Simulation summary

compound	symmetry	functional	product of resistivity and electron mean free path along the least favourable axis [×10⁻¹⁶ Ω m²]
GeHfTa	No. 62	r²SCAN	32.6